First-principles data

| Formula | Space group | Functional | Remark | Conduction-band effective mass [m₀] |
|---|---|---|---|---|
| Ga3PAsSb | Imm2, #44 | DFT-PBEsol | doubtful: the gap is so narrow that the bands may be inverted | 0.03 |